{"compound": "rhombohedral Cr3 Na3 Se8 Sn1", "space_group": "R-3m, No. 166", "method": "r2SCAN", "mean spins with what they induce (Cr) [μB]": 3}
{"compound": "YCu2Al4", "space_group": "Pnma", "method": "r2SCAN", "formation energy [eV per atom]": -0.40}
{"compound": "tetragonal Bi3 Br4 Eu1 O4", "space_group": "P4mm, No. 99", "method": "r2SCAN+rVV10", "calculated band gap with spin-orbit coupling [eV]": 0.00}
{"compound": "CsSm2CuS4", "space_group": "Cmcm", "method": "r2SCAN+rVV10", "remark": "4f levels left out", "calculated band gap [eV]": 1.09}
{"compound": "cubic Ag1 Np3 O12 Tl4", "space_group": "Im-3m, No. 229", "method": "r2SCAN+U", "mean Bader basin volume (Tl) [Å³]": 25.1, "mean Bader basin volume (Ag) [Å³]": 16.6, "mean Bader basin volume (Np) [Å³]": 13.7, "mean Bader basin volume (O) [Å³]": 13.4}
{"compound": "haradaite (SrVSi2O7)", "method": "r2SCAN+U", "largest spin moment within a sphere [μB]": 0.72}
{"compound": "antiperovskite Lu3AlC", "method": "r2SCAN", "absorption of a small sphere in water (400 to 700 nm) [μm²/μm³]": 8.7, "absorption of a small sphere in water (700 to 1350 nm) [μm²/μm³]": 4.9}
{"compound": "Ti4N3", "space_group": "I4/mmm", "method": "r2SCAN", "unscreened plasma energy of free electrons [eV]": 3.90, "least unscreened plasma energy over polarisations [eV]": 3.48, "lowest plasmon [eV]": 12.57, "plasmonic quality −ε1/ε2 at 633 nm": 0.30, "sunlight absorbed by an opaque piece [%]": 39, "daylight through a 10 nm film [%]": 26}